Calculated properties

At the transition-state theory on RPBE//r2SCAN+rVV10 level, the etch step (*O)SiF3 + H2(g) → *OH + SiHF3(g) (H2 breaking the last Si-O back bond; once the site has reacted with 1 HF) on α-quartz SiO2(0001) with 9.7 geminal silanols per nm² (1.44 nm² cell) (remark: r2SCAN+rVV10 missed its lab check on barriers) shows a log10 of the rate of crossing the barrier in s⁻¹ (from the gas at 1 Torr, per free site, 25 °C) of -37.6, a log10 of the rate of crossing the barrier in s⁻¹ (from the gas at 1 Torr, per free site, 250 °C) of -20.2 and a log10 of the rate of crossing the barrier in s⁻¹ (from the gas at 1 Torr, per free site, 600 °C) of -11.0.